DFT results

SnAg2PbS4 in Imma by PBEsol → mean density of states in a window of roughly ±0.4 eV centred on E_F 0.280 states/eV per atom, ΔE relative to the I222 (form 1) polymorph 0.960 meV/atom
ordered LaRhSi0.5Ge0.5N in Imma by r2SCAN → mean density of states in a window of roughly ±0.4 eV centred on E_F 0.336 states/eV per atom
Zn4Cu4ScYSr2 in C2/m, same cell size and shape as Sr2YScAu4Zn4 by HISS → mean density of states in a window of roughly ±0.4 eV centred on E_F 0.618 states/eV per atom
Zn6AuCuIr4 in P2/m by HSE06 → mean density of states in a window of roughly ±0.4 eV centred on E_F 0.182 states/eV per atom
In4AgNi3 in P4/mmm, P4/mmm-type order, 33% pairs of dissimilar atoms by LDA → mean density of states in a window of roughly ±0.4 eV centred on E_F 0.424 states/eV per atom
SnCoCuTe4 in Imma by PBEsol → mean density of states in a window of roughly ±0.4 eV centred on E_F 0.515 states/eV per atom, shear modulus (VRH average) 23.48 GPa, aggregate Young's modulus Y (VRH) 62.84 GPa, Poisson's ratio (Voigt–Reuss–Hill average) 0.338, v_L (polycrystal) 3.684 km s⁻¹, transverse acoustic velocity v_T in polycrystalline form 1.823 km s⁻¹
Al3NiPdPtZr3 in P-62c by r2SCAN → mean density of states in a window of roughly ±0.4 eV centred on E_F 0.423 states/eV per atom, total-energy difference E − E(ordered P-6) -1.704 meV/atom
CdMnOS in Pmmn, spins 90° spiral by PBEsol → mean density of states in a window of roughly ±0.4 eV centred on E_F 0.409 states/eV per atom, maximum local spin moment 3.853 Bohr magnetons
Sn7Ni2La3 in Cmmm by GAM → mean density of states in a window of roughly ±0.4 eV centred on E_F 0.483 states/eV per atom
Co2Ni13 in C2/m, same cell size and shape as Fe13Co2 by r2SCAN → mean density of states in a window of roughly ±0.4 eV centred on E_F 1.349 states/eV per atom, spin polarization near the Fermi level -75.33 %, maximum local spin moment 2.156 Bohr magnetons
TiZnCu2S2Se2 in Aem2 by LDA → mean density of states in a window of roughly ±0.4 eV centred on E_F 0.466 states/eV per atom
Ga5InN3As3 in Pmm2 by HSE06 → mean density of states in a window of roughly ±0.4 eV centred on E_F 0.020 states/eV per atom
Ge3Bi2Te6 in R3m, +1.5% axial strain in the [11-20] direction by rVV10 → mean density of states in a window of roughly ±0.4 eV centred on E_F 0.234 states/eV per atom, strain energy 0.927 meV/atom, longitudinal stress in uniaxial tension (+) or compression (−) 0.629 GPa
Ta2TiWCo8 in P-4m2 by r2SCAN → mean density of states in a window of roughly ±0.4 eV centred on E_F 1.062 states/eV per atom, spin polarization near the Fermi level -12.57 %, maximum local spin moment 1.543 Bohr magnetons
YSc3N2 in P63/mmc, pressure: 4 GPa by MVS → mean density of states in a window of roughly ±0.4 eV centred on E_F 0.675 states/eV per atom
ZrTaSn2Se8 in P2/m by LDA → mean density of states in a window of roughly ±0.4 eV centred on E_F 0.310 states/eV per atom
Cu4Ti3SiGe in P-62c by PBEsol → mean density of states in a window of roughly ±0.4 eV centred on E_F 0.527 states/eV per atom, total-energy difference E − E(ordered P-6) 0.983 meV/atom
Nb3TiSi2Sn2 in P-3m1, P-3m1-type order, 20% pairs of dissimilar atoms by SCAN → mean density of states in a window of roughly ±0.4 eV centred on E_F 0.507 states/eV per atom
Cu3AsS3Se in Amm2 by r2SCAN → mean density of states in a window of roughly ±0.4 eV centred on E_F 0.225 states/eV per atom, total-energy difference E − E(ordered Cm) 1.549 meV/atom
In3AgAu2Y2Ca in Amm2 by r2SCAN+rVV10+SOC → mean density of states in a window of roughly ±0.4 eV centred on E_F 0.417 states/eV per atom
ZnIrFe2 in Cmmm, magnetic ordering: 120° spiral by r2SCAN (remark: doubtful: it relaxed to a cell whose proportions differ from the given one's by over 8%) → mean density of states in a window of roughly ±0.4 eV centred on E_F 0.800 states/eV per atom, maximum local spin moment 3.009 Bohr magnetons, relative energy ΔE (FM start = 0) 145.5 meV per Fe atom
BiPb4SbBr2 in Cmmm by r2SCAN → mean density of states in a window of roughly ±0.4 eV centred on E_F 0.295 states/eV per atom, total-energy difference E − E(ordered P2/m) 127.3 meV/atom
MoTa2W6Nb3 in Immm, pressure: 1.5 GPa by r2SCAN → mean density of states in a window of roughly ±0.4 eV centred on E_F 0.570 states/eV per atom
Rh2CoBi in I4/mmm, spins 120° spiral by HSE06 → mean density of states in a window of roughly ±0.4 eV centred on E_F 0.294 states/eV per atom, maximum local spin moment 2.350 Bohr magnetons
Au3Cr in P63/mmc, up-up-down-down spin configuration by BLYP → mean density of states in a window of roughly ±0.4 eV centred on E_F 0.451 states/eV per atom, maximum local spin moment 3.922 Bohr magnetons, E − E(FM start) -40.76 meV per Cr atom
BaEu2Cu6Al3 in C2/m by HSE12s → mean density of states in a window of roughly ±0.4 eV centred on E_F 0.427 states/eV per atom, spin polarization near the Fermi level -4.86 %, maximum local spin moment 7.005 Bohr magnetons
Lu6Zn4CdSi in Cmmm by vdW-DF-cx → mean density of states in a window of roughly ±0.4 eV centred on E_F 0.651 states/eV per atom
Au3Cu5Co2Fe2 in Cm, biaxially strained by -0.5% in the (001) plane by PBEsol → mean density of states in a window of roughly ±0.4 eV centred on E_F 0.644 states/eV per atom, spin polarization near the Fermi level -51.69 %, maximum local spin moment 2.772 Bohr magnetons, strain energy 0.343 meV/atom, ⟨σ_∥⟩ (tension positive) -0.927 GPa
Cu2GeTe3 in Cc by r2SCAN → mean density of states in a window of roughly ±0.4 eV centred on E_F 0.195 states/eV per atom
Ni9Co2Mn in P4/mmm by PBEsol → mean density of states in a window of roughly ±0.4 eV centred on E_F 1.252 states/eV per atom, spin polarization near the Fermi level -54.56 %, maximum local spin moment 3.157 Bohr magnetons
Zn6Au2CoTa3 in Cmmm by PBEsol+SOC (remark: not the ground state) → mean density of states in a window of roughly ±0.4 eV centred on E_F 0.571 states/eV per atom, maximum local spin moment 1.203 Bohr magnetons, largest absolute orbital contribution to an atom's magnetic moment 0.095 Bohr magnetons
Zr3NbAl2C2 in P-3m1, P-3m1 order with 0% unlike pairs by PBEsol → mean density of states in a window of roughly ±0.4 eV centred on E_F 0.425 states/eV per atom, total-energy difference E − E(ordered P3m1) 8.746 meV/atom